Computed values

Within r2SCAN+rVV10, a lone Zn ad-atom on Ru(101̄0) (remark: this method missed its lab check on metal adatoms; the slab's magnetism may be an artefact) is found to have an atomic adsorption energy with respect to the isolated atom (negative means binding) of -2.413 eV.